Simulation summary

Cu2MgO4V [P-6m2, no. 187] (under biaxial strain of -0.5% in the (0001) plane) was studied in PET-OMAD-S (machine-learned potential), where its E_strained − E_unstrained equals 0.379 meV atom⁻¹ and its direction-averaged in-plane stress σ_ip (positive for tension) equals -1.163 GPa.

Within DFT (LDA), Cs2SiF6 [Fm-3m] (+2% uniaxial strain along [111]) is found to have an E_strained − E_unstrained of 0.624 meV atom⁻¹ and a uniaxial stress σ (positive in tension) of 0.510 GPa.

trigonal magnesium arsenide (under biaxial strain of +1% in the (10-10) plane) was studied in PET-MAD-S 1.6+D3(BJ) (machine-learned potential), where its E_strained − E_unstrained equals 1.232 meV atom⁻¹ and its direction-averaged in-plane stress σ_ip (positive for tension) equals 0.966 GPa.

TiCoCuAl [P4mm] (+1% uniaxial strain along [100], other dimensions held) was studied in PET-OMAD-S (machine-learned potential), where its E_strained − E_unstrained equals 0.776 meV atom⁻¹ and its uniaxial stress σ (positive in tension) equals 1.921 GPa.

Within DFT-PBE, RhRu5 [P-3m1, no. 164] (+2.4% equibiaxial strain in (0001), other strain components zero) is found to have an E_strained − E_unstrained of 31.95 meV atom⁻¹, a direction-averaged in-plane stress σ_ip (positive for tension) of 14.86 GPa and an electronic density of states near the Fermi level (within about 0.4 eV) of 1.013 states/eV per atom.

Within PET-MAD-S 1.6 (machine-learned potential), AsBrZn2 [P3m1, no. 156] (+3% equibiaxial strain in (11-20), other strain components zero) is found to have an E_strained − E_unstrained of 8.825 meV atom⁻¹ and a direction-averaged in-plane stress σ_ip (positive for tension) of 1.630 GPa.

Cu5Mg2 [I4/mmm, no. 139] (under biaxial strain of +1.5% in the (001) plane) was studied in DFT-PBE (remark: doubtful), where its E_strained − E_unstrained equals 1.275 meV atom⁻¹.

Al3N8Sc5 [R-3m, no. 166] (uniaxial [1-100] strain of -4.5%, laterally clamped) was studied in DFT-PBEsol, where its E_strained − E_unstrained equals 32.20 meV atom⁻¹ and its uniaxial stress σ (positive in tension) equals -23.31 GPa.

Within DFT-PBE, a sheet of tungsten ditelluride (WTe2) (isotropic in-plane strain of -0.5%) is found to have an E_strained − E_unstrained of 0.541 meV atom⁻¹ and an average in-plane stress (tensile positive) of -0.456 N/m.

Within PET-OMAD-S (machine-learned potential), MoSi6W2 [C222, no. 21] (under biaxial strain of -2% in the (010) plane) is found to have an E_strained − E_unstrained of 16.03 meV atom⁻¹ and a direction-averaged in-plane stress σ_ip (positive for tension) of -10.00 GPa.

Within DFT-PBE, Pb4TeSe3 [Pm-3m] (-3.6% uniaxial strain along [111], other dimensions held) (remark: doubtful) is found to have an E_strained − E_unstrained of 8.612 meV atom⁻¹.

Ge7Si5 [Cm] (-2.4% biaxial strain in the (001) plane) was studied in GFN1-xTB (tight binding), where its E_strained − E_unstrained equals 11.46 meV atom⁻¹ and its direction-averaged in-plane stress σ_ip (positive for tension) equals -3.327 GPa.